Computed values

Q: What does one-shot HSE06 on r²SCAN+rVV10 orbitals and geometries give for a free-standing ZrO$_2$ slab (parent phase: polar orthorhombic Pca21, orientation: (100), cation layers: 6) (polar axis ∥ c, uncapped, 1×2 cell, Zr-site Y doping in the surface cation plane, 2 Y and 1 O vacancy per 51 Å²) (remark: not checked against measurements; the doped film is only metastable)?
A: The doping reaction energy (reactant: bixbyite Y$_2$O$_3$, by-product: monoclinic ZrO$_2$) is 0.285 eV per Y.

Task: estimate the one-shot HSE06 on r²SCAN+rVV10 orbitals and geometries result for a slab model of the tetragonal HfO$_2$ (101) surface (P42/nmc, free-standing, 6 cation layers) (planes indexed in a 3.6 × 3.6 × 5.2 Å lattice, bare surfaces, 2 yttrium replacing hafnium and 1 oxygen vacancy per 45 Å² cell, dopants in the middle of the film) (remark: not checked against measurements; the doped film is only metastable).
Answer: doping reaction energy (reactant: bixbyite Y$_2$O$_3$, by-product: monoclinic HfO$_2$) -0.229 eV per Y